DFT results

ordered Cd0.8Hg0.2S (I-4m2) / r²SCAN / density: 5.275 g/cm³ / mean distance to the nearest neighbour: 2.547 Å / lattice constant a: 4.167 Å / lattice constant c: 29.39 Å / mean distance from the S site to its 4 nearest neighbours: 2.550 Å; vs lab value: Cd0.8Hg0.2S (phase not stated): density = 5.492 g/cm³ (orthorhombic, X-ray density from lattice parameters)